First-principles data

Calculations on the Se–Sr pair (neutral atoms, isolated) (lowest-energy state found, zero impact parameter, as a function of c.m. collision energy) with scalar-relativistic Hartree-Fock (remark: not checked against measurements) yield a classical turning point at 1000 eV of 0.621 angstrom and a classical turning point at 3000 eV of 0.4381 angstrom.